Simulation summary

Formula; Space group; Case; Method; Directionally averaged tensile surface stress [N/m]
HfPdGe (hafnium palladium germanide); P21/m; (11-3) facet, PdGe3-terminated, with 2 Hf beneath; r2SCAN; 1.9
scandium(III) selenide; Fddd; (001) facet, ScSe2-terminated, with Sc2Se2 beneath; r2SCAN; 0.1
Rb2CuBr2Cl2; Cmce; (110) facet, terminated by a half-occupied layer of Cl, with a half-occupied layer of Br, a half-occupied layer of Rb, a half-occupied layer of Cu, a half-occupied layer of Rb, a half-occupied layer of Br, a half-occupied layer of Cl and Cl beneath; r2SCAN+rVV10; 0.2
BaMg2Sb2 (barium magnesium antimonide); P-3m1; (10-10) facet, terminated by a half-occupied layer of Ba, with MgSb beneath; r2SCAN+rVV10; -0.1
fcc rhodium monohydride; -; (111) facet, terminated by a half-occupied layer of H, with Rh beneath; r2SCAN; 2.4
Tm2Mo2C3 (thulium molybdenum carbide); C2/m; (001) facet, Tm-terminated, with C beneath; r2SCAN; 1.5
Ti2CoPd intermetallic; P4/mmm; (100) facet, terminated by a half-occupied layer of Ti, with CoPd beneath; r2SCAN; 1.3
NaIn intermetallic; Fd-3m; (100) facet, NaIn-terminated, with NaIn beneath; r2SCAN; 1.1